Simulation summary

- ZnBa2Si2O7 (C2/c), hydrogen at the oxygen position (site 4 of 4), 1 out of 14: r2SCAN meta-GGA ΔE_sub 6.26 eV